Simulation summary

Calculations on C31H41ClCuN5O (P1, #1) with r2SCAN+rVV10 shifted to the HSE06 gap yield a zero-frequency electronic refractive index of 1.71, an ε∞ of 2.91, a 589 nm refractive index of 1.75, a long-wavelength birefringence of 0.114, an optical anisotropy Δn (589 nm) of 0.148 and an Abbe coefficient of 18.
With r²SCAN, we obtain for GaPdY (P-6m2, #187) a real relative permittivity (n² − k²) at 633 nm of -10 and an absorptive part ε2 of the complex permittivity for 633 nm light of 14.
Calculations on TiCaF5 (P2_1/c, #14) with r2SCAN+U shifted to the HSE06 gap yield a principal refractive index at 589 nm (axis inclined 8° to c) of 1.47, a refractive index at 589 nm nearly normal to the bc plane of 1.48 and a nb(589 nm) of 1.48.
With r²SCAN, we obtain for Er2CaS4 (Pnma, #62) an average Ca Bader charge of 1.55 e, an average Er Bader charge of 1.98 e and an average S Bader charge of -1.38 e.